First-principles data

Within r2SCAN+U, orthorhombic Sr4FeOsO8 (strontium iron osmium oxide) (No. 65) is found to have an electron mass (along c) of 0.76 m_e and an electron mass (along a) of 38 m_e. Within r2SCAN+rVV10, trigonal BaPa2S6 (barium protactinium sulfide) (No. 162) is found to have an electron mass (in the ab plane) of 7.1 m_e and an electron mass (along c) of 11 m_e.